Calculated properties

[r²SCAN+rVV10] MnCo (No. 221), partner: Zn(0001), face: (1 1 0): work of adhesion to Zn(0001) (r2SCAN+rVV10) = 3.38 J m⁻², wetting ratio with the zinc (0001) surface calculated using r2SCAN with the rVV10 van der Waals correction = 2.839, Zn(0001) interface energy σ_int from r2SCAN+rVV10 = 0.02 J m⁻²
[r²SCAN+rVV10] Mn₃FeCo₄ (No. 123): work of adhesion to Zn(0001) (r2SCAN+rVV10) = 3.29 J m⁻²